Computed values

| Crystal | Method | Formation energy E_f with respect to the atom in crystalline silicon and a host of the same charge [eV] | Migration barrier height ΔEm [eV] |
|---|---|---|---|
| potassium in the +1 charge state moving along the Si(III)-O-Si(IV) bridge (no. 22, bridging angle 141°) at the interface between (111)-oriented silicon and SiO2 (model A, strained by -2.4%) | PET-MAD (a learned potential) | -6.57 | 0.898 |